According to PBEsol, Zn6Sc4SiGe (space group Fmm2, #42) has a calculated band gap E_g of 0.00 eV.

According to HSE06, the (100) face of Pd2HfSi2 (space group I4/mmm, #139) (slab thickness = 3.9 Å) (remark: doubtful: it includes the strain energy of another functional's geometry) has a surface energy σ of 1.65 J/m^2.

According to BLYP, a neutral Al vacancy (site 1 of 2) in IrCoNi2Al4 (space group I4mm) (32-atom cell) has a density of states within about 0.4 eV of the Fermi energy of 0.482 states/eV per atom.

According to PBEsol, the (010) face of Al2Si2O7 (space group C2/m, #12) (slab thickness = 12.2 Å) has an E_vac − E_CBM of 2.96 eV.

At the HSE06 level, neutral Pd on the Ti site (Pd_Ti) in InPdTi (space group P63/mmc, #194) (36 atoms per supercell) shows a density of states within about 0.4 eV of the Fermi energy of 0.450 states/eV per atom.

At the HSE12s+SOC level, Sn replacing Al (Sn_Al) in Al2Ga2Rh3 (space group R-3m, #166) (sublattice concentration 1/8) shows a density of states within about 0.4 eV of the Fermi energy of 0.338 states/eV per atom.

At the WC level, NiInO3 (space group R3c, #161) (remark: doubtful: it includes the strain energy of another functional's geometry) shows an E_f of -1.18 eV per atom.

According to r2SCAN+rVV10, Ta replacing Sb (Ta_Sb) in Sb2Se2Te (space group R-3m, #166) (sublattice concentration 1/14) has a cell length a of 4.146 Å, a c-axis lattice parameter of 29.14 Å, an average of the 6 shortest interatomic distances from the doping site of 2.715 Å and a ΔV/V (per-atom volumes) of -0.684 %.

At the r²SCAN level, the (110) face of CuKH2 (space group C2/m, #12) (slab thickness = 8.3 Å) shows an E_vac − E_VBM of 3.33 eV.

At the r²SCAN level, a nanosheet of SnGeO3 (space group P21/c, #14) (2-layer stack) shows a calculated band gap E_g of 2.53 eV.

According to HSE06, Si replacing Ga (Si_Ga) in MAX-phase GaTi2C (sublattice concentration 1/8) has a density of states within about 0.4 eV of the Fermi energy of 0.253 states/eV per atom.

According to rev-vdW-DF2, MoTa3S7Se (space group R3m, #160) has a density of states within about 0.4 eV of the Fermi energy of 0.523 states/eV per atom.